Simulation summary

| Crystal | Space group | System | Theory | Remark | Result |
|---|---|---|---|---|---|
| PbSiF6 | R-3 | -0.5% biaxial strain in the (10-10) plane | SevenNet-0 (machine-learned potential) | - | elastic strain energy 0.092 meV atom⁻¹; average in-plane stress (σxx + σyy)/2 (tensile > 0) -0.182 GPa |
| cubic Al3InP4 | P-43m, #215 | +1% biaxial strain in the (001) plane, other dimensions held | SevenNet-l3i5 (machine-learned potential) | - | elastic strain energy 2.272 meV atom⁻¹; average in-plane stress (σxx + σyy)/2 (tensile > 0) 1.599 GPa |
| rhombohedral ZrTi6N7 | R-3m, #166 | +1.5% uniaxial strain along [1-100] | GFN1-xTB (tight binding) | - | elastic strain energy 2.222 meV atom⁻¹; σ_uniaxial (tensile > 0) 4.515 GPa |
| rhombohedral Li2TaNbO6 | R-3, #148 | +1.2% biaxial strain in the (0001) plane | DFT (PBEsol) | - | elastic strain energy 2.009 meV atom⁻¹; average in-plane stress (σxx + σyy)/2 (tensile > 0) 2.867 GPa |
| monoclinic arsenic tritelluride | C2/m, #12 | +1.6% uniaxial strain along [100] | PBEsol+D3 | - | elastic strain energy 1.164 meV atom⁻¹; σ_uniaxial (tensile > 0) 0.798 GPa |
| sellaite (magnesium fluoride) | - | -1.5% uniaxial strain along [100] | WC | - | elastic strain energy 0.279 meV atom⁻¹; σ_uniaxial (tensile > 0) -0.521 GPa |
| tetragonal LaPdGa6 | P4/mmm, #123 | -3.6% biaxial strain in the (110) plane | PET-OMAD-S (machine-learned potential) | - | elastic strain energy 13.02 meV atom⁻¹; average in-plane stress (σxx + σyy)/2 (tensile > 0) -2.923 GPa |
| cubic V6GaSi | Pm-3, #200 | +3% biaxial strain in the (001) plane, other dimensions held | MACE-MPA-0 (machine-learned potential) | - | elastic strain energy 20.95 meV atom⁻¹; average in-plane stress (σxx + σyy)/2 (tensile > 0) 8.072 GPa |
| trigonal zinc germanium nitride | P3m1, #156 | +2.25% biaxial strain in the (0001) plane, other dimensions held | PBE+D3(BJ) | - | elastic strain energy 12.86 meV atom⁻¹; average in-plane stress (σxx + σyy)/2 (tensile > 0) 7.404 GPa |
| tetragonal RuAl2 | I4/mmm, #139 | +2% uniaxial strain along [100], other dimensions held | SevenNet-0 (machine-learned potential) | - | elastic strain energy 3.604 meV atom⁻¹; σ_uniaxial (tensile > 0) 3.874 GPa |
| rhombohedral CoNi4Si10 | R-3m, #166 | -2.25% uniaxial strain along [0001], other dimensions held | GFN1-xTB (tight binding) | - | elastic strain energy 3.271 meV atom⁻¹; σ_uniaxial (tensile > 0) -3.499 GPa |
| rhombohedral Hf4TiCN4 | R3m, #160 | -1.5% biaxial strain in the (0001) plane | MACE-MPA-0 (machine-learned potential) | - | elastic strain energy 8.673 meV atom⁻¹; average in-plane stress (σxx + σyy)/2 (tensile > 0) -8.245 GPa |
| orthorhombic Mn3FePd3Ni | Imm2, #44 | -3% uniaxial strain along [100] | PET-OMat-S (machine-learned potential) | not the ground state | elastic strain energy 3.701 meV atom⁻¹; σ_uniaxial (tensile > 0) -2.650 GPa |
| cubic thallium hexachlorostannate | Fm-3m, #225 | +1.6% biaxial strain in the (110) plane | DFT (PBE) | - | elastic strain energy 0.726 meV atom⁻¹; average in-plane stress (σxx + σyy)/2 (tensile > 0) 0.203 GPa |
| Li16Nb2N8O | R-3 | -1.6% biaxial strain in the (0001) plane | DFT (PBE) | - | elastic strain energy 2.671 meV atom⁻¹; average in-plane stress (σxx + σyy)/2 (tensile > 0) -2.550 GPa |
| monoclinic Ni3Sn4 | C2/m, #12 | -1% uniaxial strain along [010] | PET-MAD-S 1.6 (machine-learned potential) | - | elastic strain energy 0.613 meV atom⁻¹; σ_uniaxial (tensile > 0) -1.076 GPa |
| trigonal CdZnTe2 | P3m1, #156 | +3% biaxial strain in the (0001) plane, other dimensions held | DFT (LDA) | - | elastic strain energy 17.62 meV atom⁻¹; average in-plane stress (σxx + σyy)/2 (tensile > 0) 2.893 GPa |
| Ruddlesden-Popper Ba2PbO4 | I4/mmm | +5.4% shear strain between [001] and [110] | PET-OMAD-S (machine-learned potential) | - | elastic strain energy 6.051 meV atom⁻¹; σ_shear 2.077 GPa |
| cubic LuNi4Sn | F-43m, #216 | +1.5% biaxial strain in the (001) plane, other dimensions held | CHGNet 0.3.0 (machine-learned potential) | - | elastic strain energy 5.805 meV atom⁻¹; average in-plane stress (σxx + σyy)/2 (tensile > 0) 4.205 GPa |
| hexagonal niobium phosphide | P-6m2, #187 | -1.5% biaxial strain in the (0001) plane | PET-MAD-S 1.6 (machine-learned potential) | - | elastic strain energy 6.274 meV atom⁻¹; average in-plane stress (σxx + σyy)/2 (tensile > 0) -4.261 GPa |
| trigonal Ge7Si5 | P3m1, #156 | -1.5% biaxial strain in the (10-10) plane | Tersoff (force field) | - | elastic strain energy 5.697 meV atom⁻¹; average in-plane stress (σxx + σyy)/2 (tensile > 0) -2.885 GPa |
| cubic zirconium nitride fluoride | F-43m, #216 | -1% uniaxial strain along [001] | DFT (PBEsol) | - | elastic strain energy 1.580 meV atom⁻¹; σ_uniaxial (tensile > 0) -4.042 GPa |
| In7GaP4As4 | Pmm2 | -0.8% biaxial strain in the (001) plane | DFT (PBE) | - | elastic strain energy 0.918 meV atom⁻¹; average in-plane stress (σxx + σyy)/2 (tensile > 0) -0.653 GPa |
| rhombohedral AgBiSe2 | R-3m | +2.4% biaxial strain in the (11-20) plane | DFT (PBE) | - | elastic strain energy 6.675 meV atom⁻¹; average in-plane stress (σxx + σyy)/2 (tensile > 0) 1.725 GPa |